Computed values

According to DFT-r2SCAN, Cu4TiMg (space group F-43m) has a cell length a of 6.874 Å.